Calculated properties

## reaction of B(CH3)3 with PH3 to form CH3B(CH3)PH2 and CH4 in the gas phase
ωB97X-D3(BJ) results
length of the first reactant's boron–carbon bond undergoing reaction: 1.58 angstrom
B-C Mayer BO (reacting bond, reactant 1): 1.19
Hirshfeld charge of B in the first reactant: 0.20 e
R_H–P (reacting bond in reactant 2): 1.42 angstrom
Mayer bond order in reactant 2 of the H–P bond involved in the reaction: 0.98